DFT results

I4/mmm Li2CN2(101) on P4mm BaTiO3(110) was studied in r²SCAN+rVV10, where its W_sep equals 0.69 J m-2, its shortest interatomic distance across the interface equals 1.81 Å and its interface dipole potential step ΔV equals -0.97 eV.

Within DFT-r2SCAN, an YH2 contact on AlGaN2 (0001) is found to have an interfacial energy of 0.16 J m-2.

the NaTaO3 (001)–Au (111) interface was studied in r²SCAN+rVV10, where its equilibrium interfacial distance d0 equals 2.32 Å.

Within r²SCAN with HSE06 band edges, a crystalline PdW/a-ZrO2 stack, interfacial oxygen 2 nm⁻² (remark: a learned potential made the glass; doubtful) is found to have a Schottky barrier Φp of 3.532 eV.

a Ti2N contact on c-BN (001) was studied in DFT-r2SCAN, where its interfacial energy equals 2.36 J m-2.

Within r²SCAN+rVV10, a tetragonal LaOCl (001)/face-centered cubic Rh (100) junction (remark: this method missed its lab check) is found to have an out-of-plane static dielectric constant of the film of 10.5.

the junction between BaTiO3 and NaTaxNb1−xO3 (x = 0.75) grown on BaTiO3(001) was studied in a dielectric-dependent hybrid with spin–orbit coupling, where its valence band offset of BaTiO3 with respect to NaTa0.75Nb0.25O3 equals 0.305 eV, its theoretical energy gap of BaTiO3 equals 3.187 eV and its theoretical energy gap of NaTa0.75Nb0.25O3 equals 3.656 eV.

Within r²SCAN+rVV10 with HSE06 band edges, a film of tetragonal AgAuF4 (112) on monoclinic PbTi3O7 (001) is found to have a valence band offset of AgAuF4 with respect to PbTi3O7 of -0.87 eV and a conduction band offset of AgAuF4 with respect to PbTi3O7 of -1.86 eV.

a film of cubic FeSi (100) on cubic In2O3 (100) was studied in r²SCAN+rVV10 with HSE06 band edges, where its valence band offset of FeSi with respect to In2O3 equals 2.44 eV and its conduction band offset of FeSi with respect to In2O3 equals 1.30 eV.

Within DFT-HSE06, substitutional As on the Si site at the type-A NiSi2/Si(111) interface (1.95·10¹⁴ at./cm²) (remark: an idealized interface; the same calculation in r2SCAN failed its lab check) is found to have an energy on the substitutional site in the interior of Si relative to the main interface site of 0.53 eV, an E(Si site, 3rd atomic layer of Si) − E(main interface site) of 0.30 eV, a site energy when replacing a host atom in the second silicon atomic layer, with the main interface site taken as zero of 0.02 eV, an E(Si site, 1st atomic layer of Si) − E(main interface site) of 0.00 eV and an E(Si site, bulk NiSi2) − E(main interface site) of 0.79 eV.

an orthorhombic ZrGeTe4 (010)/rhombohedral Sb2TeSe2 (0001) junction was studied in r²SCAN+rVV10, where its W_sep equals 0.20 J m-2 and its shortest interatomic distance across the interface equals 3.54 Å.

the junction between InAs1−xPx (x = 0.625) and InAs1−xPx (x = 0.1875) grown on GaSb(001) was studied in HSE06 with spin–orbit coupling, where its conduction band offset of InAs0.8125P0.1875 with respect to InAs0.375P0.625 equals -0.202 eV, its valence band offset of InAs0.375P0.625 with respect to InAs0.8125P0.1875 equals -0.088 eV, its theoretical energy gap of InAs0.375P0.625 equals 0.684 eV and its theoretical energy gap of InAs0.8125P0.1875 equals 0.393 eV.